Simulation summary

DFT-r2SCAN predicts that orthorhombic Ba3In2Sn3 (Cmcm, No. 63) has an electrons per atom (filled shells, Ba 5p) of 6.0, a band centre from the Fermi level (filled shells, Ba 5p) of -14.31 eV, an electrons per atom (filled shells, In 5s) of 1.3, a band centre from the Fermi level (filled shells, In 5s) of -5.88 eV, an electrons per atom (filled shells, In 5p) of 2.3 and a band centre from the Fermi level (filled shells, In 5p) of -3.11 eV. DFT-r2SCAN predicts that hexagonal C3Ca3N3Rh (P63/m, No. 176) has an electrons per atom (filled shells, Rh 4d) of 8.1, a band centre from the valence band top (filled shells, Rh 4d) of -3.27 eV, an electrons per atom (filled shells, C 2p) of 2.8, a band centre from the valence band top (filled shells, C 2p) of -5.94 eV, an electrons per atom (filled shells, N 2p) of 4.0 and a band centre from the valence band top (filled shells, N 2p) of -5.44 eV. r2SCAN+rVV10 gives orthorhombic NaRb2Sb2Sc (Ibam, No. 72) an electrons per atom (filled shells, Rb 4p) of 6.0, a band centre from the valence band top (filled shells, Rb 4p) of -11.96 eV, an electrons per atom (filled shells, Sc 3d) of 1.7, a band centre from the valence band top (filled shells, Sc 3d) of -1.15 eV, an electrons per atom (filled shells, Sb 5s) of 1.7 and a band centre from the valence band top (filled shells, Sb 5s) of -8.09 eV. DFT-r2SCAN gives ScSi4B18C (C2/m) an electrons per atom (filled shells, C 2p) of 3.2 and a band centre from the valence band top (filled shells, C 2p) of -3.41 eV.